Sc2TaNbO8 (C2) / MACE-MPA-0 (machine-learned potential) / transverse speed of sound in a polycrystal 3.385 km/s / elastic Debye temperature 491.0 K
monoclinic ordered HfSn$_{0.5}$Ge$_{0.5}$O$_{4}$ (P2/m, no. 10) / DFT-PBEsol / transverse speed of sound in a polycrystal 3.589 km/s / elastic Debye temperature 526.6 K
hexagonal aluminum nitride (AlN) (P6$_{3}$/mmc, no. 194), starting model isostructural with NiAs / DFT-PBEsol / transverse speed of sound in a polycrystal 6.840 km/s / elastic Debye temperature 1104 K [experiment: AlN (P63mc): transverse speed of sound = 6.27 km/s (typical polycrystalline ceramic, density 3.23 g/cm3); AlN (wurtzite, P63mc): Debye temperature = 1150 K]
orthorhombic ordered AgIn$_{0.5}$Ga$_{0.5}$Te$_{2}$ (Ama2, no. 40) / PET-OMat-S (machine-learned potential) / transverse speed of sound in a polycrystal 1.439 km/s / elastic Debye temperature 149.2 K